DFT results

Task: estimate the optB88-vdW result for bismuth substituting for tin (BiSn) in cubic Zr6AuSn (space group Pm-3) (substituted fraction x = 1/4) (remark: doubtful: it includes the strain energy of another functional's geometry).
Answer: substitution energy E_sub 0.68 eV

Q: What does rev-vdW-DF2 give for a two-dimensional crystal of rhombohedral Hf3TiSe8 (space group R-3m) (number of layers: 2)?
A: The electron affinity is 5.49 eV.

Q: What does DFT (PBEsol) give for the (11-20) surface of NaTl2CrCl6 (space group P-3m1) (6.9 Å film)?
A: The valence band maximum below the vacuum level is 5.98 eV.

Task: estimate the DFT (PBEsol) result for monoclinic Au2Cu8Ge (space group C2/m).
Answer: DOS near EF (about ±0.4 eV) 0.319 states/eV per atom, G_VRH 37.86 GPa, VRH-averaged elastic modulus E 104.7 GPa, ν_VRH 0.383, longitudinal sound speed in the polycrystalline material 4.258 km/s and transverse acoustic velocity vT in polycrystalline form 1.857 km/s

Task: estimate the r2SCAN+D4+SOC result for a neutral vacancy on the gold sublattice (VAu) in trigonal SrAuSi (space group P3m1) (54-atom supercell, elemental reference states) (remark: doubtful: it includes the strain energy of another functional's geometry).
Answer: E_form 2.42 eV

Task: estimate the PET-OMat-S+D3(BJ) (machine-learned potential) result for orthorhombic MgZnTe2 (space group Pna2_1).
Answer: ΔHf -0.58 eV per atom

Q: What does PBEsol+U give for tetragonal TmNi2P2 (space group I4/mmm)?
A: The total magnetic moment per atom is 0.21 μB per atom.

Task: estimate the PET-OMat-S (machine-learned potential) result for a (110) slab of cubic HfMnIr2 (space group Fm-3m) (film thickness 6.7 Å).
Answer: surface formation energy 1.81 J/m^2